PBEsol gives MnAl2Ga [P42/mnm] a heat of formation of -0.22 eV atom⁻¹.
LDA gives Cs2K2CdAs2 [R-3m] a heat of formation of -0.43 eV atom⁻¹.
r2SCAN predicts that monoclinic CoIr3Pd2Y8 [Pm] has a heat of formation of -0.73 eV atom⁻¹.
PET-OMat-S (machine-learned potential) gives monoclinic ordered Sn0.5Si1.5GeC [Pm] a heat of formation of 0.52 eV atom⁻¹.
PBEsol predicts that monoclinic Al2GaLi3O6 [C2/m] has a heat of formation of -2.57 eV atom⁻¹.
r2SCAN+D3(BJ)+SOC predicts that hexagonal Cu2GePd6 [P-62m] (remark: doubtful: it includes the strain energy of another functional's geometry) has a heat of formation of -0.21 eV atom⁻¹.
HSE06 gives tetragonal KLaNaNbO5 [P4/nmm] a heat of formation of -2.78 eV atom⁻¹.
HSE06+D3(BJ) predicts that an isolated sheet of orthorhombic AsS6Sb3 [Pmc21] (thickness 1 layer) (remark: doubtful: it includes the strain energy of another functional's geometry) has a heat of formation of -0.14 eV atom⁻¹.